DFT results

| Crystal | Symmetry | Functional | V/N [Å^3/atom] |
|---|---|---|---|
| Pb5ZnS4Se2 | #38 | rev-vdW-DF2 | 25.9 |